First-principles data

Crystal, Space group, Case, Method, Remark, Result
a-In–Ga–Zn–O with cation ratio In:Ga:Zn = 5:1:3, -, "H atom (of a hydroxyl; nearest O at 1.006 and 1.66 Å; its O has Zn at 2.04 Å (which has 4 O), In at 2.17 Å (5 O), In at 2.25 Å (6 O)) at interstitial H (charge -1; as a hydroxyl; nearest metals Zn at 2.7 Å, In at 2.8 Å, In at 2.8 Å, In at 2.8 Å and Zn at 2.9 Å)", HSE06 on r²SCAN geometries, "such values missed their lab check, which had only other elements; a learned potential made the glass; it may ionize in a larger cell; metals trap two of the electrons, and in HSE06 such forms are almost never as stable as charge +1; includes a lasting rearrangement of the glass", ²H quadrupolar coupling constant (C_Q) 0.180 MHz; asymmetry parameter of the nuclear quadrupole interaction 0.03
zirconium trialuminide, I4/mmm, "Ru_Al defect, Wyckoff position 4e (Al), D0_23 phase", DFT (PBEsol), not checked against measurements, "formation energy relative to the most stable Ru site in the extreme Al-rich limit, where a native defect has zero formation energy 1.89 eV; formation energy relative to the most stable Ru site in the extreme Zr-rich limit, where a native defect has zero formation energy 0.37 eV; formation energy relative to the most stable Ru site, at the midpoint of the chemical potential range 0.37 eV"
"near-interface O vacancy with added NH, for a-HfO2 on a-In2O3", -, distance from interface 1 into the amorphous In2O3: 1.3 Å, HSE06 hybrid DFT, one site in one model, "net magnetic moment (spin only) in charge state +1 1 μ_B; highest Hirshfeld atomic spin density, on N, q = +1 0.69 μ_B"
gas-phase protolysis Rh(acac)(cod) + N2H4 → Rh(NH2NH)(cod) + Hacac, -, "Hacac: acetylacetone (enol), acac: acetylacetonate, cod: 1,5-cyclooctadiene", r²SCAN-D4//ωB97X-D3(BJ), the same calculation in ωB97M-V missed its lab check on transition metals' reaction enthalpies, ΔrH(298 K) 93.5 kJ/mol
copper, Fm-3m, "freestanding 0.18 nm (100) film, conduction along [011] at 300 K, thickness of 1 atomic plane", r2SCAN meta-GGA, not checked against measurements, ballistic-limit G/W (chemical potential shift Δμ = -0.2 eV) 3.14 G₀/nm; ballistic-limit G/W (chemical potential shift Δμ = -0.1 eV) 3.17 G₀/nm; ballistic-limit G/W (chemical potential shift Δμ = +0.1 eV) 3.26 G₀/nm; ballistic-limit G/W (chemical potential shift Δμ = +0.2 eV) 3.30 G₀/nm
"SiGe:Al (F-43m, N_Al = 8.7×10²⁰ cm⁻³, 3.7% of Ge sites)", -, "long-range-ordered alloy, regularly spaced neutral dopants, constrained to the pristine r2SCAN cell, no SO coupling", LAK on r²SCAN geometries, the same calculation in HSE06 missed its lab check, theoretical dopant-induced band-gap change ΔEg between host-derived band edges -0.065 eV
rutile TiO2 with 1 Y for Ti and 1 V for Ti in 8 formula units, -, "lowest arrangement found, stress-free, space group Cm, the ideal rutile cell's axes a ≤ b, single domain at 0 K and fixed strain", r²SCAN+rVV10 with PBEsol's Born charges and ε∞, "this method missed its lab check; functionals give different forms of the rutile cell; the cell is polar, so this may be a frozen ferroelectric's response; undoped rutile TiO2 comes out much too soft", "secant permittivity along c between ±1 MV/cm 75.5; induced dipole moment per unit volume at 1 MV/cm along +c or −c, whichever is dielectrically stiffer 6.59 μC/cm2; stored energy density U for a 1 MV/cm field in the less polarizable sense of the c axis 3.27 J/cm³; ΔPc at 1 MV/cm (E ∥ c, softer sense) 6.61 μC/cm2; volumetric energy density stored on charging to 1 MV/cm along c with the softer bias polarity 3.29 J/cm³"
R-stacked bilayer MoSe2 sliding from the AbA BcB to the AbA CaC configuration, -, "8 GPa pressure applied perpendicular to the layers, first letter is the lowest site, anion sites in capitals", DFT-LDA, not checked against measurements, unit-cell parameter frozen at the single-layer value 3.244 Å; change in the electrostatic potential offset (upper vacuum plateau minus lower) 281.0 mV; switchable vertical polarization in 2D (half the absolute difference in areal dipole density between the two states) 1.244 pC/m; energy barrier for interlayer sliding 74.95 meV per unit cell; interlayer sliding barrier per unit area 8.223 meV/Å^2; ideal interlayer shear strength 2196 MPa
a-HfO2 (6.7 OH/nm²), -, "reaction BuPO3H2 → O2P(OH)Bu* + H* (by O-H scission; BuPO3H2 = butylphosphonic acid), slab cell with a surface area of 1.19 nm²", r²SCAN+rVV10, one patch of a glass that a learned potential made, length of the new H-O bond in the product 1.02 Å; length of the new O-Hf bond in the product 2.14 Å
two-atom system of uncharged Mg and Ru in free space, -, lowest-energy electronic state found, scalar-relativistic r²SCAN, -, E_HOMO at R = 1.1 Å -4.38 eV; E_HOMO at R = 1.2 Å -3.97 eV; E_HOMO at R = 1.3 Å -3.75 eV; E_HOMO at R = 1.4 Å -4.40 eV; E_HOMO at R = 1.5 Å -4.27 eV; E_HOMO at R = 1.6 Å -4.05 eV
bare Rh(111), -, "O atom (in O3Ru; bonded to Ru, and to Rh of the surface; one of 2 alike) of reacted RuO4 (split into O3Ru (on Rh) and O (on Rh)), coverage 1.01 per nm²", RPBE ΔSCF on r²SCAN+rVV10 geometries, "its lab check passed, but had no case like this; other products may be lower", O 1s core-level binding energy relative to EF (calibrated against one experimental peak) 529.72 eV
alpha-quartz SiO2, P3221, "vacancy of Si next to interstitial H, charge +1, C1 symmetry, local vibrational mode: the highest of 3 found about its light atoms, mainly a stretch of O-H", r2SCAN meta-GGA, further local modes may be missing; may depend on the cell's size and k-points, deuterium isotopic shift Δν in the harmonic approximation (D substituted for the defect H) -1034.1 cm⁻¹; harmonic H/D frequency ratio with the defect's H replaced by D 1.373; harmonic wavenumber shift Δν for ¹⁸O-for-¹⁶O substitution at one oxygen atom 0.96 Å from the defect's hydrogen -12.5 cm⁻¹
Cu2/Ir(111), -, "adsorption only, no surface reaction", r²SCAN+rVV10, this method missed its lab check, energy of the heaped or upright form less the flat-lying form 2.32 eV
an isolated pair of neutral F and Cs atoms, -, "lowest electronic state found, head-on collision, by centre-of-mass energy", scalar-relativistic r²SCAN, not checked against measurements, closest-approach distance at 1 eV 1.585 Å; closest-approach distance at 3 eV 1.520 Å; closest-approach distance at 10 eV 1.373 Å; closest-approach distance at 30 eV 1.180 Å; closest-approach distance at 100 eV 0.949 Å; closest-approach distance at 300 eV 0.727 Å
polar orthorhombic zirconium(IV) oxide, -, "Cl_O defect, substitutional site 4a, first coordination shell 3 × Zr and 1 × O, average site-to-neighbour distance 2.23 Å", HSE06 hybrid DFT, this charge state isn't settled, nearest-neighbor Cl-Zr distance (charge state -2) 2.43 Å; off-centre displacement of the Cl atom at charge -2 0.25 Å; nearest-neighbor Cl-Zr distance (charge state -3) 2.43 Å; off-centre displacement of the Cl atom at charge -3 0.26 Å
Si–O bond cleavage in SiF3-OSi(OH)3 (SiO2 cluster model) by HF with acetic acid in aqueous solution, -, "reactants plus 3 explicit H2O, preformed etchant complex conc. 1 M, associative mechanism", r²SCAN-D4/SMD//B3LYP-D4, this method missed its lab check, "free energy of the pre-reaction complex with respect to the isolated reactants at 25 °C 5.2 kJ/mol; ΔG‡(TS1) vs. separated reactants (Si–F formation + H transfer, 25 °C) 19.4 kJ/mol; free energy of intermediate 1 (adduct) at 25 °C with respect to the separated reactants -7.8 kJ/mol; ΔG of TS2 vs. separated reactants (Si–O formation, 25 °C) 11.6 kJ/mol; Gibbs free energy of the second intermediate (adduct) relative to the separated reactants at 25 °C -6.3 kJ/mol; ΔG(TS3, H transfer) vs. separated reactants at 25 °C -2.9 kJ/mol"
gas-phase dissociative ionization e⁻ + LaCp2 → LaCp⁺ + Cp + 2 e⁻, -, -, r²SCAN-D4//ωB97X-D3(BJ), not checked against measurements, thermochemical reaction threshold ΔE(0 K) 8.94 eV
gas-phase dissociation CHF=CH⁺ (rearranged) → C2HF⁺ + H, -, parent molecule: 2-fluorovinyl radical, ωB97M-V//ωB97X-D3(BJ), not checked against measurements, 0 K dissociation energy 4.51 eV
amorphous indium zinc oxide with an atomic In:Zn ratio of 5:1, -, "O atom (neighbours In at 2.08 Å (which has 5 O), In at 2.12 Å (5 O), In at 2.24 Å (6 O), In at 2.27 Å (6 O); 3.43 Å from the defect) at an O vacancy (charge +2; the missing O was bonded to 4 In; nearest metals In at 2.3 Å, In at 2.5 Å, In at 2.6 Å, In at 2.7 Å and Zn at 3.2 Å)", HSE06 ΔSCF on r²SCAN geometries, "not checked against measurements; a learned potential made the glass; without the cell's charged background, about 0.2 eV higher per unit of positive charge", ΔEB(O 1s) with respect to the pristine-film O average 0.15 eV
HfO2/SiO2 on Si0.75Ge0.25(001) strained to Si, -, O atom (bonded to 3 Hf at 1.95 to 2.23 Å; 0.1 Å into the amorphous SiO2 from the SiO2/HfO2 interface nearest the channel's lower face) in a stack, PBEsol ΔSCF on HSE06 geometries, atoms' shifts narrowly missed their lab check; one small model of the interface; the alloy is an ordered stand-in; a final state kept from drawing electrons into an empty level, "O 1s binding energy shift with respect to the average peak position within the amorphous SiO2 on the upper surface of the channel -1.02 eV; oxygen 1s chemical shift excluding final-state screening, referred to the average photoemission line inside the amorphous SiO2 on the upper surface of the channel 0.03 eV; final-state contribution to the O 1s core-level shift relative to the mean line inside the amorphous SiO2 on the upper face of the channel -1.05 eV"
wurtzite-type AlN with strontium substituted on 25% and zirconium on 25% of the cation sites, -, "0 GPa, Al24Sr12Zr12N48 quasirandom supercell, single configuration, one polar domain", DFT (PBEsol), the same calculation in r2SCAN+rVV10 missed its lab check, "piezoelectric strain constant d33 32.8 pm/V; piezoelectric strain constant d31 -11.7 pm/V; piezoelectric strain constant d15 -6.2 pm/V; effective piezoelectric coefficient d33,f of a clamped film along c 15.63 pm/V"
the gas-phase dissociative ionization e⁻ + SnH(NMe2) → Sn(NMe2) + H⁺ + 2 e⁻, -, -, PBE0-D3(BJ)//ωB97X-D3(BJ), not checked against measurements, thermochemical reaction threshold ΔE(0 K) 16.25 eV
N vacancy with added F near the interface of SiO2 on the polar faces of GaN, -, "Ga-face GaN(0001)/SiO2, interface no. 1, 1.3 Å on the GaN side", HSE06 hybrid DFT, one site in one model; its depth differs with its charge, "net magnetic moment (spin only) in charge state +2 0.00 μ_B; distance from the F atom to its nearest bonded neighbor, Ga, in the +2 charge state 2.075 Å; net atomic charge on the F atom from IAO population analysis, charge state +2 -0.46 e"
Ni(111)/w-Al0.75Sc0.25N(0001)/Ni(111) capacitor in short circuit, -, "monodomain layer 8 cation planes thick, lower-fraction cation ordered into zigzag chains, abrupt junctions, fcc Ni strained to be commensurate with the layer, plane index rising toward the interface P points to", r²SCAN+rVV10, not checked against measurements, LDOS at EF (cation plane 7) 0.0058 per eV per cation; LDOS at EF (cation plane 8) 0.019 per eV per cation